DFT results

compound  method  valence offset (film less substrate) [eV]  conduction offset (film less substrate) [eV]
P3<sub>2</sub>21 SiO<sub>2</sub> (10-10) on top of Fm-3m HfO<sub>2</sub> (110)  r2SCAN+rVV10 with HSE06 band edges  -0.03  2.40